Calculated properties

| compound | space group | case | functional | formation energy [eV] |
|---|---|---|---|---|
| N2 P1 Sb1 Ti4 | P-6m2 | neutral antisite antimony on the phosphorus sublattice (Sb_P), 32-atom supercell, elemental reference states | r²SCAN | 2.48 |